With TASK, we obtain for IrRbSe2 (P-3m1, trigonal) a calculated band gap Eg of 1.74 eV.
With DFT (r2SCAN), we obtain for magnesium metastannate (P2_1/m, monoclinic) (-1.6% uniaxial strain along [010]) (remark: without LO-TO splitting) a highest-frequency Γ mode without LO–TO splitting of 728 cm-1.
With r2SCAN+D3(BJ), we obtain for CdIn2Se4 (P-42m) an ε∞ (isotropic average) of 6.574 and an orientationally averaged refractive index in the long-wavelength limit of 2.564.
With Stillinger-Weber (force field), we obtain for Hg2Se3TeZn2 (P3m1, trigonal) an elastic tensor component C44 of 17.83 GPa, a Voigt-Reuss-Hill Poisson ratio ν_VRH of 0.334, a polycrystalline longitudinal elastic wave velocity vl of 3.530 km/s, a polycrystalline shear wave velocity of 1.763 km/s and a Debye temperature ΘD from the average sound velocity of 197.1 K.